| compound | space group | system | theory | remark | result |
|---|---|---|---|---|---|
| Ni4SiGe | Pmn21 | - | r2SCAN | - | density of states within about 0.4 eV of the Fermi level 0.405 states/eV per atom; shear modulus (Hill average) 61.23 GPa; Young's modulus (Hill average) 166.3 GPa; Poisson's ratio (Hill average) 0.358; longitudinal speed of sound in a polycrystal 5.762 km/s; transverse speed of sound in a polycrystal 2.710 km/s |
| SrY2S3 | P-3m1 | ordered P3m1 structure with 17% unlike-atom pairs | r²SCAN-L | doubtful: a label or description may not fit the structure that was computed | density of states within about 0.4 eV of the Fermi level 0.345 states/eV per atom |
| LaZrN2 | R-3m | +2.25% biaxial strain in the (0001) plane | r2SCAN | - | lattice constant a 3.463 Å; lattice constant c 17.37 Å; density 7.127 g/cm³; mean distance to the nearest neighbour 2.404 Å; shortest distance from La to its first shell of neighbours 2.622 Å; longest distance from La to its first shell of neighbours 2.622 Å |
| TiWS3Se | R3m | - | SCAN+rVV10 | doubtful: it includes the strain energy of another functional's geometry | formation energy -1.05 eV per atom |
| LiSr2AuO4 | P4/mmm | - | vdW-DF-C09 | - | shear modulus (Hill average) 56.23 GPa; Young's modulus (Hill average) 141.9 GPa; elastic constant C11 245.4 GPa; elastic constant C12 54.06 GPa; elastic constant C13 34.95 GPa |
| Hg3ZrSe2Br6 | P21/c | - | LDA | doubtful: it includes the strain energy of another functional's geometry | formation energy -1.05 eV per atom |
| Nb3Mo2Ru | Cmmm | -1.5% isotropic strain within the (001) plane | PBEsol | - | volume 15.7 Å³ per atom |
| C6H16Al2Cl4N2 | P-1 | under an applied pressure of 1.5 GPa | HSE06+D3(BJ) | doubtful: the cell isn't fully relaxed | calculated smallest direct gap 7.309 eV; hole mass (harmonic mean over directions) 2.444 m_e |